First-principles data

When adsorbed CH2C(CH)NH2 on β-phase Mo2N(001) with a mixed Mo–N termination is calculated with rev-vdW-DF2 (remark: the program warned about an electronic state), the max. N-H bond length (adsorbate) is 1.03 Å.

When Ta(NH2)F3 on N-terminated ε-TaN(10-11) is calculated with rev-vdW-DF2, the max. N-H bond length (adsorbate) is 1.03 Å.